DFT results

r2SCAN meta-GGA predicts that CsSbF6 (R-3) has an elastic stiffness C15 of -0.8 GPa.
r2SCAN meta-GGA gives Cu4NiLa (P-6m2) an elastic stiffness C11 of 170 GPa, an elastic stiffness C12 of 89.2 GPa, an elastic stiffness C13 of 84.8 GPa, an elastic stiffness C33 of 204 GPa and an elastic stiffness C44 of 36.8 GPa.
r2SCAN meta-GGA predicts that Ti2Zr (Cmcm) has an elastic stiffness C44 of 42.1 GPa, an elastic stiffness C55 of 42.8 GPa and an elastic stiffness C66 of 41.1 GPa.
r2SCAN meta-GGA predicts that monazite-type PuPO4 has an elastic stiffness C11 of 263 GPa, an elastic stiffness C12 of 70.3 GPa, an elastic stiffness C13 of 75.9 GPa, an elastic stiffness C22 of 205 GPa, an elastic stiffness C23 of 67.0 GPa and an elastic stiffness C33 of 203 GPa.
r2SCAN meta-GGA predicts that Al5Cu2Ba (Immm) has an elastic stiffness C11 of 158 GPa, an elastic stiffness C12 of 47.7 GPa, an elastic stiffness C13 of 31.6 GPa, an elastic stiffness C22 of 163 GPa, an elastic stiffness C23 of 32.9 GPa and an elastic stiffness C33 of 138 GPa.
r2SCAN+rVV10 predicts that Hg2TlLiS4 (I-42m) has an elastic stiffness C11 of 55.1 GPa, an elastic stiffness C12 of 43.3 GPa, an elastic stiffness C13 of 43.4 GPa, an elastic stiffness C33 of 60.1 GPa, an elastic stiffness C44 of 21.3 GPa and an elastic stiffness C66 of 20.7 GPa.
r2SCAN meta-GGA gives WInLaO6 (P-31c) an elastic stiffness C11 of 244 GPa, an elastic stiffness C12 of 135 GPa, an elastic stiffness C13 of 94.6 GPa, an elastic stiffness C33 of 140 GPa, an elastic stiffness C44 of 50.5 GPa and an elastic stiffness C15 of 18.5 GPa.
r2SCAN meta-GGA gives Sc6GeTe5 (C2/m) an elastic stiffness C44 of 47.9 GPa, an elastic stiffness C55 of 47.5 GPa, an elastic stiffness C66 of 37.3 GPa, an elastic stiffness C15 of -12.4 GPa, an elastic stiffness C25 of 11.8 GPa and an elastic stiffness C35 of 0.9 GPa.
r2SCAN meta-GGA gives In2Pr2BaO7 (P4_2/mnm) an elastic stiffness C11 of 212 GPa, an elastic stiffness C12 of 101 GPa, an elastic stiffness C13 of 104 GPa, an elastic stiffness C33 of 203 GPa, an elastic stiffness C44 of 63.9 GPa and an elastic stiffness C66 of 63.8 GPa.
r2SCAN meta-GGA predicts that ScLaGe2O7 (C2) has an elastic stiffness C11 of 259 GPa, an elastic stiffness C12 of 83.3 GPa, an elastic stiffness C13 of 105 GPa, an elastic stiffness C22 of 153 GPa, an elastic stiffness C23 of 104 GPa and an elastic stiffness C33 of 184 GPa.
r2SCAN+rVV10 gives La5Sb4As (I4/mmm) an elastic stiffness C11 of 103 GPa, an elastic stiffness C12 of 56.7 GPa, an elastic stiffness C13 of 17.3 GPa, an elastic stiffness C33 of 145 GPa, an elastic stiffness C44 of 23.1 GPa and an elastic stiffness C66 of 63.3 GPa.
r2SCAN meta-GGA gives Ir2Rh6Ni (P-1) an elastic stiffness C45 of 0.3 GPa, an elastic stiffness C46 of -11.9 GPa and an elastic stiffness C56 of -1.2 GPa.
r2SCAN meta-GGA gives Cr2Ta2C3 (C2/m) an elastic stiffness C11 of 436 GPa, an elastic stiffness C12 of 160 GPa, an elastic stiffness C13 of 123 GPa, an elastic stiffness C22 of 480 GPa, an elastic stiffness C23 of 71.9 GPa and an elastic stiffness C33 of 402 GPa.
r2SCAN meta-GGA predicts that TlAlF4 (C2/c) has an elastic stiffness C44 of 55.8 GPa, an elastic stiffness C55 of 21.8 GPa, an elastic stiffness C66 of 28.6 GPa, an elastic stiffness C15 of 8.3 GPa, an elastic stiffness C25 of 1.1 GPa and an elastic stiffness C35 of -10.1 GPa.
r2SCAN meta-GGA predicts that NaB(OH)4 (P212121) has an elastic stiffness C44 of 25.0 GPa, an elastic stiffness C55 of 18.6 GPa and an elastic stiffness C66 of 13.6 GPa.
r2SCAN meta-GGA gives RhPrGe3 (I4mm) an elastic stiffness C11 of 179 GPa, an elastic stiffness C12 of 68.4 GPa, an elastic stiffness C13 of 74.5 GPa, an elastic stiffness C33 of 173 GPa, an elastic stiffness C44 of 45.5 GPa and an elastic stiffness C66 of 47.6 GPa.